Simulation summary

ωB97M-V/C-PCM//B3LYP-D4 gives the aqueous cleavage of the Si-O bond of the silicon oxynitride cluster model Si(NH2)3-OSiH3 by HF with H3PO4 (3 additional explicit water molecules, 1 M preassociated etchant, associative pathway) (remark: this method missed its lab check; in ωB97M-V/SMD it lies below a neighboring minimum, so is no barrier from that side) a ΔG‡ for H transfer via TS3 measured from the separated reactants at 25 °C of -37.2 kJ/mol.

ωB97M-V/SMD//B3LYP-D4 predicts that hydrolysis of the Si–N bond in the SiCN cluster model SiF3-N(CH3)SiH3 by H2O in aqueous solution (associative mechanism, in pure water, 3 extra water molecules treated explicitly) (remark: this method missed its lab check; no saddle was found, so a constrained structure stands in for it) has a ΔG‡ for Si-N bond cleavage via TS3 measured from the separated reactants at 25 °C of -12.9 kJ/mol.

ωB97M-V/C-PCM//B3LYP-D4 gives the aqueous cleavage of the Si-P bond of SiH2(OH)-PH2 (a cluster model of phosphorus-doped silicon) by water (helped by H3PO4) (with 3 extra explicit water molecules and 1 M etchant, via an associative route) (remark: this method missed its lab check; in ωB97M-V/SMD it lies below a neighboring minimum, so is no barrier from that side) a ΔG of TS3 vs. separated reactants (Si-P bond breaking, 4 H transfers, 25 °C) of 38.2 kJ/mol.

r²SCAN-D4/SMD//B3LYP-D4 gives the aqueous cleavage of the Si-N bond of Si(NH2)2(OH)-NHSiH3 (a cluster model of silicon nitride) by F⁻ (4 further explicit waters, etchant at 1 mol/L, associative path) (remark: this method missed its lab check; in ωB97M-V/SMD it lies below a neighboring minimum, so is no barrier from that side) a relative Gibbs energy of TS3 (Si-N scission and H transfer, 25 °C, separated reactants = 0) of 42.4 kJ/mol.